Calculated properties

[DFT (PBEsol)] V4CrMn3 (space group P4/mmm), Mo substituting for Cr, 1 in 4 (remark: doubtful: the average over energy may be far from the value at the Fermi level itself, and can even change the other way): density of states N(E) averaged over approximately E_F ± 0.4 eV = 0.590 states/eV per atom
[SCAN+rVV10] AgPd2Se4 (space group Fd-3m), neutral antisite Ag on the Se sublattice, 56-site supercell: density of states N(E) averaged over approximately E_F ± 0.4 eV = 0.471 states/eV per atom
[DFT (r2SCAN)] CuAu14Ge (space group Amm2), neutral antisite Cu on the Au sublattice (site 2 of 7), 32-site supercell: density of states N(E) averaged over approximately E_F ± 0.4 eV = 0.311 states/eV per atom
[vdW-DF-cx] rock-salt cadmium(II) selenide, substitutional Nb impurity at the Cd site, site fraction 1/16: density of states N(E) averaged over approximately E_F ± 0.4 eV = 0.277 states/eV per atom
[MS-B86bl] Al2GaZr (space group P4/mmm): density of states N(E) averaged over approximately E_F ± 0.4 eV = 0.439 states/eV per atom
[DFT (PBEsol)] La2RhPtZn4 (space group Amm2) (remark: doubtful: it relaxed to a cell whose proportions differ from the given one's by over 8%): density of states N(E) averaged over approximately E_F ± 0.4 eV = 0.504 states/eV per atom
[DFT (r2SCAN)] Cu2HgGeSe2Te2 (space group C2), I substituting for Te, 1 in 8: density of states N(E) averaged over approximately E_F ± 0.4 eV = 0.141 states/eV per atom
[hybrid DFT (HSE06)] Ga2Y2Se (space group R-3m), substitutional Te impurity at the Se site, site fraction 1/7: density of states N(E) averaged over approximately E_F ± 0.4 eV = 0.189 states/eV per atom
[hybrid DFT (HSE06)] Hf3Ni2Si2Ge2 (space group Cm): density of states N(E) averaged over approximately E_F ± 0.4 eV = 0.281 states/eV per atom, E_mix (ref. Hf3Ni2Si4 and Hf3Ni2Ge4, both C2/m) = 9.531 meV/atom
[MGGAC] MoTa2Zr2C5 (space group C2/m), neutral Zr vacancy defect, 30-site supercell: density of states N(E) averaged over approximately E_F ± 0.4 eV = 0.259 states/eV per atom
[hybrid DFT (HSE06)] NiPt3La4 (space group Pmm2), neutral La vacancy defect (next to 1 Ni and 6 Pt), 32-site supercell: density of states N(E) averaged over approximately E_F ± 0.4 eV = 0.583 states/eV per atom
[MS-B86bl] Pt2TaS3Se3 (space group P3m1): density of states N(E) averaged over approximately E_F ± 0.4 eV = 0.218 states/eV per atom
[DFT (PBEsol)] Al2HfMg (space group P4/mmm), neutral Mg vacancy defect, 32-site supercell: density of states N(E) averaged over approximately E_F ± 0.4 eV = 0.339 states/eV per atom
[HISS] CuCo3Nb2 (space group R-3m), neutral Co vacancy defect, 24-site supercell (remark: doubtful: the cells may be in different spin or electronic states, so their differences needn't come from the stated change): density of states N(E) averaged over approximately E_F ± 0.4 eV = 0.473 states/eV per atom, net spin magnetization integrated over the cell = 28.67 μB
[hybrid DFT (HSE06)] V2Ir9Ni (space group P4/mmm), neutral Ir vacancy (site 2 of 4), 48-atom cell: density of states N(E) averaged over approximately E_F ± 0.4 eV = 0.602 states/eV per atom
[DFT (PBEsol)] W4TiSi10 (space group I4/mmm): density of states N(E) averaged over approximately E_F ± 0.4 eV = 0.204 states/eV per atom